At the DFT-r2SCAN level, K₃Pt₁₀Ge₆ in Immm shows a magnetic moment of 0.00 μB/atom.
According to DD-r2SCANH with spin-orbit coupling, Cs₃Au₃Sb₂ in R-3m has a minimum direct energy gap less the fundamental gap with the dielectric-dependent hybrid DD-r²SCANH of 0.22 eV.